DFT results

When αII-VO5P is calculated with r2SCAN+rVV10 and r2SCAN, the average LO phonon energy is 91 meV. When SnCoF6 (R-3, no. 148) (at 600 K) is calculated with r2SCAN+U, the phonon frequency below which 50% of the heat is carried is 59 1/cm and the phonon frequency below which 90% of the heat is carried is 162 1/cm. We ran r2SCAN + SOC on electrons in TiFe4Si3 (P4/mmm) (remark: The undoped crystal's own electrons and holes change the coefficient by 10 μV/K or more up to 10²⁰ per cm³ at 300 K, up to 10²¹ at 600 K and up to 10²¹ at 900 K, and the second set's often at heavier doping and lower temperature too. Those values, of which some even have their sign reversed, hang on the gap, and on giving electrons and holes the same relaxation time. HSE06 gives these bands a gap of 1.10 eV) and found that its thermopower S with 1e+18 carriers/cm³ at 600 K is 152 uV/K, its thermopower S with 1e+19 carriers/cm³ at 600 K is 144 uV/K, its thermopower S with 1e+20 carriers/cm³ at 600 K is 0 uV/K and its thermopower S with 1e+21 carriers/cm³ at 600 K is -246 uV/K. When LaBiO3 (Pnma) (at 600 K) is calculated with r2SCAN, the lattice thermal conductivity is 1.9 W/m-K, the lattice thermal conductivity κ_l in the absence of isotopic disorder is 1.9 W/m-K, the κ_L at 100 nm grain size is 1.7 W/m-K, the phonon thermal diffusivity is 0.83 mm²/s, the isochoric heat capacity Cv is 2.32 MJ/(m³ K) and the anharmonic phonon line width in % of frequency (heat-capacity-weighted average) is 6.2.